Calculated properties

Compound  Space group  System  Method  Remark  Intrinsic resistivity at 300 K [μΩ cm]  measured
HfVW  P3m1, no. 156  -  GGA-PBEsol  -  35.0  -
Hf$_{2}$Ru$_{6}$B  Fm-3m, no. 225  -  r2SCAN meta-GGA  -  42.1  -
Mg$_{5}$Pd  P4/mmm, no. 123  -  r2SCAN meta-GGA  -  5.8  -
PdCu6Zn  P4/mmm  -  GGA-PBEsol  -  3.9  -
TiNbGe$_{2}$Si$_{2}$  C2, no. 5  -  GGA-PBEsol  -  13.5  -
Ba$_{2}$CuSi  R3m, no. 160  -  GGA-PBEsol  -  70.0  -
Zr3NbSi4  Pm  -  r2SCAN meta-GGA  -  33.3  -
AgSc4Zr  P4/mmm  -  r2SCAN meta-GGA  -  93.2  -
SrAuZnSi$_{2}$  I-4m2, no. 119  -  r2SCAN meta-GGA  -  17.2  -
Ti2SbS  R3m  -  GGA-PBEsol  -  27.1  -
YMgAl$_{4}$  F-43m, no. 216  -  GGA-PBEsol  doubtful: two programs disagree under PBEsol  43.9  -
PtAu  P4/mmm, no. 123  1 + 1 superlattice  r2SCAN meta-GGA  -  5.3  Au0.5Pt0.5 (alloy): resistivity = 43.5 μΩ cm (quenched single-phase solid solution, approximate maximum near 50% Au)
HfCuSn  P-6m2, no. 187  -  r2SCAN meta-GGA  -  84.3  -
Zr$_{2}$NbMoC$_{3}$  R3m, no. 160  on the lattice of Ta2NbMoC3  r2SCAN meta-GGA  -  40.3  -
Ca4Cu  Pm-3m  -  r2SCAN meta-GGA  -  13.6  -
HfZrTi$_{2}$N$_{2}$  Pm, no. 6  -  r2SCAN meta-GGA  -  36.2  -
AuAg  P-3m1, no. 164  -  r2SCAN meta-GGA  -  3.1  -
MgPd$_{2}$Ag  P4/mmm, no. 123  on the lattice of MgPd2Zn  r2SCAN meta-GGA  -  2.6  -
ScPdSn  F-43m, no. 216  -  r2SCAN meta-GGA  -  31.2  -
WTa3  Cmmm  -  GGA-PBEsol  -  12.1  -
Y$_{3}$GaN  Pm-3m, no. 221  +1.6% uniaxial strain along [001]  GGA-PBEsol  -  26.3  -
HfNbAg  P4/nmm  -  r2SCAN meta-GGA  -  26.1  -
MgNi$_{3}$B  Pm-3m, no. 221  -  r2SCAN meta-GGA  -  59.1  -
BaTi2N3  Immm  -  r2SCAN meta-GGA  -  52.3  -